compound & space group & case & theory & result \\
\hline
L12 TaCo3 & Pm-3m & +2% uniaxial strain along [001], other dimensions held & PBEsol & nearest-neighbor distance averaged over all atoms 2.538 Å; shortest Ta–neighbor distance in the first coordination shell 2.538 Å; longest center-to-vertex distance in the Ta coordination polyhedron 2.564 Å \\
CuRhRuNb & P4mm, #99 & - & PBE & formation energy from the elements -0.22 eV/atom \\